| Compound | Symmetry | Method | Volume [Å³ per atom] |
|---|---|---|---|
| ScAlSi2O7 | C2 | GGA-PBE | 10.7 |